GaAlSeS2 in P-3m1 was studied in r²SCAN+rVV10, where its net magnetization equals 0.00 Bohr magnetons per atom.
Within r2SCAN meta-GGA, YMg4Te6 in P-3m1 (remark: the magnetic order is undecided) is found to have a net magnetization of 0.09 Bohr magnetons per atom.
Within revTPSS, LaMg4Zn in P-6m2 is found to have a net magnetization of 0.00 Bohr magnetons per atom.
Hf5O2 in C2/c was studied in r2SCAN meta-GGA, where its net magnetization equals 0.00 Bohr magnetons per atom.
famatinite (Cu3SbS4) was studied in r²SCAN+rVV10, where its net magnetization equals 0.00 Bohr magnetons per atom.
Within HSE06 hybrid DFT, CdHfO3 in R-3 is found to have a net magnetization of 0.00 Bohr magnetons per atom.
Na4Sn2Ge3O12 in R-3c was studied in r2SCAN meta-GGA, where its net magnetization equals 0.00 Bohr magnetons per atom.
Within r2SCAN meta-GGA, Zr13Ta3N16 in Pm-3m is found to have a net magnetization of 0.00 Bohr magnetons per atom.
Within r²SCAN+rVV10, ZnInS2 in P-3m1 is found to have a net magnetization of 0.00 Bohr magnetons per atom.
BaC6 in P6_3/mmc was studied in r2SCAN meta-GGA, where its net magnetization equals 0.00 Bohr magnetons per atom.
Within r2SCAN meta-GGA, PaSiSe in Pnma is found to have a net magnetization of 0.00 Bohr magnetons per atom.
CsTi3Sb4Te in P6/mmm was studied in r²SCAN+rVV10, where its net magnetization equals 0.00 Bohr magnetons per atom.
CdAu2O4 in Fddd was studied in r2SCAN meta-GGA, where its net magnetization equals 0.00 Bohr magnetons per atom.
Within r2SCAN meta-GGA, CuZnSc2GaO6 in R3m is found to have a net magnetization of 0.00 Bohr magnetons per atom.
Sr4Zn3Al3Si17 in R3c was studied in r2SCAN meta-GGA, where its net magnetization equals 0.00 Bohr magnetons per atom.
ordered In0.75Al0.25Sb in P-43m was studied in r²SCAN+rVV10, where its net magnetization equals 0.00 Bohr magnetons per atom.
HfPt4 in P4/m was studied in r2SCAN meta-GGA, where its net magnetization equals 0.00 Bohr magnetons per atom.
Within r²SCAN+rVV10, Ba3Zr2S7 in P2_1/m is found to have a net magnetization of 0.00 Bohr magnetons per atom.
Within r2SCAN meta-GGA, YRhO3 in R-3 is found to have a net magnetization of 0.00 Bohr magnetons per atom.
Within r²SCAN+rVV10, Li3Cd4SbTe8 in P-4 is found to have a net magnetization of 0.00 Bohr magnetons per atom.
CuTaO3 in C2/m was studied in DFT (PBEsol), where its net magnetization equals 0.00 Bohr magnetons per atom.
KNdCl4 in I4_1/amd was studied in r²SCAN+rVV10 (remark: 4f moments left out), where its net magnetization equals 0.00 Bohr magnetons per atom.
AuGe7V16O48 in P1 was studied in r²SCAN+U (remark: the magnetic order is undecided), where its net magnetization equals 0.01 Bohr magnetons per atom.
La3TaN4 in C2/m was studied in r2SCAN meta-GGA, where its net magnetization equals 0.00 Bohr magnetons per atom.
Ir2Pt2Cu in P-3m1 was studied in r2SCAN meta-GGA, where its net magnetization equals 0.00 Bohr magnetons per atom.
Pt3Cu5 in P6_3/mmc was studied in r2SCAN meta-GGA, where its net magnetization equals 0.00 Bohr magnetons per atom.
Ba9V4Sb2O24 in P-3m1 was studied in r2SCAN meta-GGA, where its net magnetization equals 0.00 Bohr magnetons per atom.
Within r2SCAN meta-GGA, SrAu2O4 in I4_1/a is found to have a net magnetization of 0.00 Bohr magnetons per atom.
Within r²SCAN+rVV10, InAlO3 in Pnma is found to have a net magnetization of 0.00 Bohr magnetons per atom.
Rb7Al6Si6 in I4mm was studied in r²SCAN+rVV10, where its net magnetization equals 0.00 Bohr magnetons per atom.
Within r²SCAN+rVV10, KNaMgSnSe4 in P-42c is found to have a net magnetization of 0.00 Bohr magnetons per atom.
Within HSEsol, CaSnO3 in R-3 is found to have a net magnetization of 0.00 Bohr magnetons per atom.